Computed values

Formula, Space group, Method, Result, experimental value
Ga2Si2O7, #15, r2SCAN meta-GGA, density 4.21 g/cm³; energy above competing phases 27 meV/atom; cohesive energy 5.74 eV/atom, -
tetragonal YSF, -, r2SCAN+rVV10, density 4.83 g/cm³; energy above competing phases -36 meV/atom; cohesive energy 6.17 eV/atom, "density 4.79 g/cm³ (tetragonal PbFCl type, X-ray density)"
Heusler Pd2HfAl, #225, r2SCAN meta-GGA, density 10.67 g/cm³; energy above competing phases -2 meV/atom; cohesive energy 5.37 eV/atom; states at Fermi level 0.55 per eV per atom, -
InNbO3, #148, r2SCAN meta-GGA, density 4.80 g/cm³; energy above competing phases 61 meV/atom; cohesive energy 5.76 eV/atom, -
Hf4CN2, #12, r2SCAN meta-GGA, density 13.19 g/cm³; energy above competing phases 102 meV/atom; cohesive energy 7.47 eV/atom; states at Fermi level 0.25 per eV per atom, -
Mn2FeGe3, #65, r2SCAN meta-GGA, density 7.14 g/cm³; energy above competing phases 54 meV/atom; cohesive energy 3.87 eV/atom; states at Fermi level 0.38 per eV per atom, -
PbBi2Nb2O9, I4/mmm, r2SCAN meta-GGA, density 8.38 g/cm³; energy above competing phases 29 meV/atom; cohesive energy 5.40 eV/atom, -
SrCd2Ga2, #139, r2SCAN meta-GGA, density 6.41 g/cm³; energy above competing phases -17 meV/atom; cohesive energy 2.33 eV/atom; states at Fermi level 0.32 per eV per atom, -
HfTa2Se6, C2/m, r2SCAN+rVV10, density 8.12 g/cm³; energy above competing phases 41 meV/atom; cohesive energy 5.50 eV/atom; states at Fermi level 0.51 per eV per atom, -
Hf2TiN2, C2/m, r2SCAN meta-GGA, density 11.04 g/cm³; energy above competing phases 28 meV/atom; cohesive energy 7.01 eV/atom; states at Fermi level 0.37 per eV per atom, -
FeGa3, #136, r2SCAN meta-GGA, density 7.08 g/cm³; energy above competing phases -18 meV/atom; cohesive energy 3.40 eV/atom, -
Ta5Ga2Si, I4/mcm, r2SCAN meta-GGA, density 13.70 g/cm³; energy above competing phases 34 meV/atom; cohesive energy 6.66 eV/atom; states at Fermi level 0.57 per eV per atom, -